| Crystal | Symmetry | Theory | Result |
|---|---|---|---|
| Ga8SnGeSb4Te2 | P-42m | r2SCAN+rVV10 | net moment 0.00 μB per atom |
| ScGeSi | Cmcm | r2SCAN+rVV10 | volume 17.5 Å³ per atom |
| Al8In3MnSb12 (101) | P1 | r2SCAN+rVV10 | surface energy 0.68 J/m² |
| LaSiO | P4/nmm | r2SCAN | volume 20.7 Å³ per atom |